{"compound": "Ta₂MnSe₄", "space_group": "C2/m", "system": "moments aligned in the same direction", "method": "r²SCAN", "theoretical electronic band gap [eV]": 0.0}
{"compound": "Pd₄Ag₅", "space_group": "C2/m", "method": "MS-PBEl", "theoretical electronic band gap [eV]": 0.0}